DFT results

- ordered Mg0.25Zn0.75O [P-43m, cubic], -1.5% uniaxial strain along [001]: DFT-r2SCAN ρ 4.996 g/cc, average nearest-neighbour interatomic distance 1.966 Å, min. O–1NN distance 1.959 Å, maximum first-shell O–neighbour separation r_max 1.978 Å, avg. transverse strain εT 0.656 %
- CsRbLa2O4 [P-6m2, hexagonal], +1.5% biaxial strain in the (0001) plane: DFT-PBEsol static k value 22
- Ba2SiAl [R3m, rhombohedral], on the lattice of Ba2GaAl: DFT-r2SCAN density of electronic states g(E) within roughly 0.2 eV on either side of the Fermi level 0.850 states/eV per atom, average Fermi velocity 3.130 10⁵ m/s, isotropically averaged Drude plasma energy 2.711 eV, ħω_p,ab 3.010 eV, free-carrier plasma energy in the c direction 1.980 eV, ρ0λ averaged over transport directions 25.07 10⁻¹⁶ Ω m²
- RbK2NaBr4 [P2/m, monoclinic], +3% biaxial strain in the (001) plane: DFT-PBEsol static k value 8
- Rb2K2BeAs2 [R-3m, rhombohedral]: PET-MAD-S 1.6 (machine-learned potential) heat of formation -0.5 eV/atom
- Sc2HfIr2 [P-3m1, trigonal]: TM density of electronic states g(E) within roughly 0.2 eV on either side of the Fermi level 0.598 states/eV per atom
- BaCuAgO2 [C2/c, monoclinic]: DFT-PBEsol longitudinal wave speed cL in a polycrystal 3.860 km s⁻¹, polycrystalline shear wave velocity 1.792 km s⁻¹, Debye temperature from elastic constants 233.8 K
- Ca2CuNiIn4 [Amm2]: DFT-PBEsol (remark: without LO-TO splitting) highest phonon wavenumber at q = 0 (without LO–TO splitting) 193 cm^-1
- CdO [F-43m], at 9 GPa: DFT-HSE06 computed lowest direct band-gap energy E_dir 1.006 eV [measured: CdO (Fm-3m): smallest direct gap 2.29 eV (polycrystal, optical, degenerate n-type, annealed at 1000 C, Burstein-shifted, photocurrent spectroscopy)]
- K2NaOI [P4/mmm, tetragonal]: SevenNet-l3i5 (machine-learned potential) bulk modulus B 16 GPa
- Rb2KInBr4 [P2/m, monoclinic], +1% uniaxial strain along [001]: WC ΔE vs. the undeformed cell 0.148 meV/atom, σ_uniaxial (tensile > 0) 0.126 GPa
- ordered MgSe0.5Te0.5 [P3m1, trigonal], -0.5% biaxial strain in the (0001) plane: PBEsol on HSE06 bands with spin–orbit coupling isotropically averaged electron mobility μe at 300 K 298.7 cm2/V·s, average electron mobility in the strained plane at 300 K 295.8 cm2/V·s, electron mobility perpendicular to the strained plane at 300 K 304.4 cm2/V·s, hole mobility μh at 300 K (averaged over directions) 35.93 cm2/V·s, μh (strain-plane average, 300 K) 52.43 cm2/V·s, hole mobility μ⊥ at 300 K (perpendicular to the strain plane) 2.915 cm2/V·s